At the HSE06 ΔSCF on r²SCAN geometries level, an In atom (with a share of the trapped electrons; neighbours O at 2.10, 2.12 and 2.15 Å; nearest metal In at 2.72 Å; 2.02 Å from the defect) at an O vacancy (charge 0; the missing O was bonded to 3 In; nearest metals In at 1.8 Å, In at 2.0 Å, In at 2.5 Å, Zn at 3.4 Å and Ga at 3.5 Å) in amorphous In-Ga-Zn oxide (In:Ga:Zn = 2:3:1) (remark: not checked against measurements; a learned potential made the glass) shows an In 3d BE shift vs. mean In BE of the defect-free film of -0.27 eV.